According to PET-OMat-S (machine-learned potential), a (0 0 1)-oriented surface of AgIn4 in I4/m (film thickness 4.9 Å) has a specific surface energy of 0.3 J/m².

At the PBEsol level, a (1 0 0)-oriented surface of BGaInSb3 in Imm2 (film thickness 6.2 Å) shows a calculated bandgap energy of 0.0 eV.